Calculated properties

r²SCANh predicts that calcium metatantalate (#123) has a calculated minimum direct band gap of 4.104 eV. LDA predicts that GaZrSe (#129) has an E_f of -1.1 eV/atom. HSE06 predicts that BeMg3Te4 (#215) has a mean atomic volume of 31 Å^3/atom. LDA gives CsO4Br (#141) an E_f of -0.8 eV/atom. PBEsol gives La2SrTe2F4 (#139) an E_f of -3.1 eV/atom. r²SCAN+D3(BJ) gives KHBr2 (#140) an E_f of -1.3 eV/atom. LDA predicts that Cu4YCa (#216) has an E_f of -0.1 eV/atom. HSE06 gives ordered ZnTe0.2Se0.8 (#71) a calculated energy gap of 0.0 eV. PBEsol gives Ga2Al2PBi3 (#38) (remark: doubtful: two programs disagree under PBEsol; metallic, and in good metals electrons carry most of the heat; the lattice part leaves out scattering by electrons, so may be too high) a mean phonon thermal conductivity κ_ph at a temperature of 300 K of 4.642 W/(m K) and an orientation-averaged phonon thermal conductivity at 300 K for isotopically pure material of 4.659 W/(m K). AM05 gives MoZnN2 (#194) (+0.75% biaxial strain in the (10-10) plane) a mean atomic volume of 10 Å^3/atom. HSE06 gives Ba2Ca2SiGeTe8 (Pm) (remark: without LO-TO splitting) a maximum zone-center phonon frequency (no LO-TO splitting) of 382 cm^-1. DD-r²SCANH gives BiMgSrH (#129) a calculated minimum direct band gap of 1.817 eV.